First-principles data

cubic BN (boron nitride) (space group F-43m), (110) face, 6.4-Å-thick slab; revTPSS; ionization energy: 6.56 eV
orthorhombic HfZrO4 (HZO) (space group Pmmn), (100) face, 5.4-Å-thick slab; PBE; ionization energy: 4.79 eV
SnGeTe2 (space group Cm), (010) surface, 12.9 Å film; PBEsol; ionization energy: 4.59 eV
triclinic La3SiI5 (space group P-1), (001) face, 9.1-Å-thick slab; PBEsol+D3; ionization energy: 4.05 eV
trigonal HgCdSe2 (space group P3m1), (11-20) face, 8.8-Å-thick slab; LDA; ionization energy: 5.88 eV
tetragonal GaInN2 (space group I-42d), (110) face, 5.1-Å-thick slab; PBE; ionization energy: 5.17 eV
orthorhombic MoWTe4 (space group Pmmn), freestanding sheet, 2-layer stack; HSE06@PBE; ionization energy: 4.83 eV
SnSi2CGe2 (space group Cm), (010) surface, 7.4 Å film; r2SCAN+D3(BJ); ionization energy: 4.78 eV
Ga3AlP2As2 (space group R3m), (11-20) surface, 7.9 Å film; PBEsol; ionization energy: 5.26 eV
BiSb5Se2Te7 (space group Cm), sheet, 1 layer; r2SCAN+D3(BJ) (remark: doubtful); ionization energy: 5.26 eV
tetragonal In2PAs (space group I-42d), (110) face, 17.2-Å-thick slab; PBE; ionization energy: 4.99 eV
Zr3Hf2S10, freestanding sheet; r2SCAN+D3(BJ); ionization energy: 6.78 eV
zinc-blende gallium phosphide (space group F-43m), (110) face, 3.8-Å-thick slab; HSE06@PBE; ionization energy: 6.03 eV; vs lab value: ionisation energy = 5.98 eV (single crystal, (110) face, 1x1 surface)
Sn2GeS5Se, freestanding sheet; PBE (remark: doubtful); ionization energy: 6.58 eV
rhombohedral Al2Ga3P5 (space group R3m), (11-20) face, 5.8-Å-thick slab; PBEsol; ionization energy: 5.57 eV
hexagonal Ga2CuAgO4 (space group P-6m2), (11-20) face, 4.5-Å-thick slab; SCAN; ionization energy: 4.75 eV